Computed values

IrH(PF3)3(ads) → Ir(PF3)3(ads) + H(ads) on the Ir(111) surface by rev-vdW-DF2 => iridium-hydrogen distance in the activated complex (bond being broken) 2.18 Å, imaginary frequency of the transition state (magnitude, rigid slab) 144 cm⁻¹, net Bader charge on the adsorbate in the activated complex 0.18 e, zero-point vibrational energy correction to the forward reaction barrier -0.01 eV
the reaction IrH(PF3)2* → Ir(PF3)2* + H* on Al/Ir-terminated IrAl(110) by rev-vdW-DF2 => iridium-hydrogen distance in the activated complex (bond being broken) 2.24 Å, imaginary frequency of the transition state (magnitude, rigid slab) 430 cm⁻¹, net Bader charge on the adsorbate in the activated complex -0.83 e, zero-point vibrational energy correction to the forward reaction barrier -0.03 eV